{"formula": "largely disordered Y3Nb/a-Al2O3, interfacial oxygen 2 nm⁻²", "xc": "r2SCAN with HSE06 band edges", "remark": "a learned potential made the glass; doubtful", "φBp [eV]": 5.229}
{"formula": "a-P0.9La0.1O2.4/GaN gate stack", "xc": "r2SCAN with hybrid band edges", "remark": "a learned potential made the glass", "ΔEv (barrier for holes) [eV]": 0.304}